First-principles data

tetragonal V2Ta2GeSi (space group P4mm), Nb-for-Ta substitution (next to 4 Ge and 1 Si), 1 in every 8 substituted by rev-vdW-DF2 -> DOS near E_F (about ±0.4 eV) 0.567 states/eV per atom
pyrite-type PbO2 (space group Pa-3), P substituting for O, 1 in 16 by DFT (PBEsol) -> substitution energy E_sub 1.59 eV
orthorhombic Fe6Co3Pt4Ni3 intermetallic (space group Cmmm), Ir-for-Co substitution (next to 8 Fe and 4 Pt), 1 in every 6 substituted by r2SCAN meta-GGA -> DOS near E_F (about ±0.4 eV) 0.586 states/eV per atom, spin polarisation of the electronic states near the Fermi level -53.84 %, net spin magnetic moment per cell 54.97 μB, largest atomic spin magnetic moment 3.242 μB
cubic Nb3Al2C (niobium aluminum carbide) (space group P4132), F-for-C substitution, 1 in every 4 substituted by HSE06 hybrid DFT -> calculated electronic gap between occupied and empty levels 0.000 eV
monoclinic WCr5 intermetallic (space group C2/m), (110) facet, 11.0 Å thick film by r2SCAN meta-GGA -> DOS near E_F (about ±0.2 eV) 0.881 states/eV per atom
CsRbScAgF6 (space group R3) by r2SCAN meta-GGA (remark: doubtful: the cell and its end members may not have kept one structure) -> formation energy referenced to the R-3 phases of Rb2ScAgF6 and Cs2ScAgF6 2.576 meV per atom
tetragonal perovskite MnKF3 (space group I4/mcm), Cu-for-Mn substitution, 1 in every 8 substituted by r2SCAN meta-GGA -> unit-cell edge length a 5.880 angstrom, cell parameter along the c axis 8.267 angstrom, average bond length at the dopant site (6 nearest neighbors) 2.064 angstrom, lattice volume change on a per-atom basis -1.280 %
trigonal Mo3NbSe6Te2 (space group P3m1), I-for-Te substitution (site 1 of 2), 1 in every 8 substituted by rVV10 -> substitution energy E_sub 0.54 eV
orthorhombic ZnCd5STe5 (space group Pmm2), neutral Cd self-interstitial, pure-element reservoirs, 24-atom supercell by HSE06 hybrid DFT (remark: doubtful: it includes the strain energy of another functional's geometry) -> E_f 2.34 eV
CaLa2Pd (space group Pnma), (001) surface, 9.6 Å film by r²SCAN+rVV10+SOC (remark: doubtful: it includes the strain energy of another functional's geometry) -> surface energy σ 0.92 J m⁻²
Pb5SnS4Se2 (space group P-3m1) by MS2 (remark: doubtful: the gap is so narrow that the bands may be inverted) -> directionally averaged hole effective mass (harmonic mean) 0.112 mₑ
cubic MgLaCuZn intermetallic (space group F-43m), Ag-for-Mg substitution, 1 in every 8 substituted by r²SCAN+SOC -> substitution energy E_sub 0.47 eV
tetragonal Sr2Mg5Si3 (strontium magnesium silicide) (space group P4mm) by r2SCAN meta-GGA -> DOS near E_F (about ±0.4 eV) 0.245 states/eV per atom
TaNb2W5 (space group I4/mmm), Sc substituting for Ta, 1 in 4 by PET-MAD-S 1.6 (machine-learned potential) -> substitution energy E_sub 0.77 eV
monoclinic Ga3N2P(100) slab (space group C2), 10.1 Å thick film by HSE06 hybrid DFT -> ionisation energy 6.17 eV
tetragonal SnGe2Si5 (space group I-42m) by B3LYP -> calculated energy gap 1.67 eV